DFT results

Compound, Symmetry, Case, Method, Computed minimum direct energy gap [eV]
Li2O, P42/mnm, "(0 0 1) surface, 13.8 Å thick", HISS, 5.156